Fe4STe3 (P4mm) by TM → magnetic moment per atom 1.0 μB per atom
Eu2H3Br (P-3m1) by EV93 → magnetic moment per atom 2.3 μB per atom
trigonal MnRh3Ga2 (P-3m1), spins parallel by PBEsol → magnetic moment per atom 0.7 μB per atom
cubic Ba2PtNiO6 (Fm-3m) by sX-LDA → magnetic moment per atom 0.4 μB per atom